Simulation summary

adsorbed MoOBr on Mo(110)
functional: detailed balance with unit sticking on optB88-vdW//rev-vdW-DF2
remark: the same calculation in rev-vdW-DF2 missed its lab check on binding energies
log10 of the rate constant for desorption in s⁻¹ at 200 °C: -44.7
log10 of the rate constant for desorption in s⁻¹ at 300 °C: -33.6
log10 of the rate constant for desorption in s⁻¹ at 400 °C: -25.9